## monoclinic As3Ga3InN [Pm], neutral vacant Ga site (VGa) (next to 4 As), 32 atoms/cell
DFT (r2SCAN) results
density of states within about 0.4 eV of the Fermi level: 0.097 states/eV per atom

## rhombohedral intermetallic Ba3CaAu [R-3m]
hybrid DFT (HSE06) results
density of states within about 0.4 eV of the Fermi level: 1.084 states/eV per atom